DFT results

clean C54-TiSi$_2$(001), surface Ti atom (bonded to 7 Si, and to O of the adsorbate; level with the adsorbate-free surface's top heavy atom) beside reacted O3 (split into 3 × O (on Si and Ti)), coverage 0.64 per nm²; RPBE ΔSCF on r2SCAN+rVV10 geometries (remark: its lab check passed, but had no case like this; the thin slab distorts; the surface is metastable, as it has a lower form; its calibration, in a metal, may not carry over; other products may be lower); Ti 2p3/2 core-level binding energy (CLBE, Fermi-level reference, aligned to one measured peak): 454.24 eV
bare TiN(100), surface Ti atom (bonded to 5 N, and to O of the adsorbate; 0.1 Å below the adsorbate-free surface's top heavy atom; one of 4 alike) beside intact adsorbed W(CO)6, coverage 0.86 per nm²; r2SCAN ΔSCF on r2SCAN+rVV10 geometries (remark: its lab check passed, but had no case like this; its calibration, in a metal, may not carry over); Ti 2p3/2 core-level binding energy (CLBE, Fermi-level reference, aligned to one measured peak): 454.94 eV